SrLa5Au6 (space group C2/m), Ag substituting for Au (next to 6 Au, 6 La and 2 Sr), 1 in 18 / DFT (PBEsol) / density of states within about 0.4 eV of the Fermi level 0.847 states/eV per atom